Computed values

Y₃TaO₇ in No. 20, uniaxial strain ε = -1% along [010] by PBEsol → d_max from Ta to its first coordination shell 2.019 Å, mean lateral strain ε_lat 0.273 %
TaNbO4 in Pmmm, -2.4% uniaxial strain along [010] by r2SCAN → d_max from Ta to its first coordination shell 2.058 Å, mean lateral strain ε_lat 0.682 %
TaNb3Bi4 in Pmm2, at 1.5 GPa by PBE → d_max from Ta to its first coordination shell 2.885 Å, relative volume change -1.319 %
M'-type LuTaO₄, uniaxial strain ε = +0.5% along [010] by r2SCAN → d_max from Ta to its first coordination shell 2.203 Å, mean lateral strain ε_lat -0.091 %
TiTaAl₄ in No. 38, (010) plane strained biaxially by -1% by PBE → d_max from Ta to its first coordination shell 3.034 Å, relative change in the (010) interplanar spacing 0.722 %
TiTaSi4 in F222, -3% biaxial strain in the (001) plane by PBE → d_max from Ta to its first coordination shell 2.738 Å, relative change in the (001) interplanar spacing 1.253 %
Ta₂NbSbO₁₀ in No. 6, uniaxial strain ε = -1% along [100] by PBE → d_max from Ta to its first coordination shell 2.270 Å, mean lateral strain ε_lat 0.109 %
TaNbO₅ in No. 6, uniaxial strain ε = -1% along [100] by PBEsol → d_max from Ta to its first coordination shell 2.174 Å, mean lateral strain ε_lat 0.308 %
Ta₁₀Ge₃Si₃ in No. 42 by r2SCAN → d_max from Ta to its first coordination shell 3.190 Å
AsTaO₄ in No. 65, P = 3 GPa by PBEsol → d_max from Ta to its first coordination shell 2.015 Å, relative volume change -1.721 %
Ta₂Nb₂Si₃Ge in No. 6, (001) plane strained biaxially by +0.75% by PBEsol → d_max from Ta to its first coordination shell 3.253 Å, relative change in the (001) interplanar spacing -0.796 %
Zr₃Ta₃Mo₂Si₄ in No. 38 by r2SCAN → d_max from Ta to its first coordination shell 3.357 Å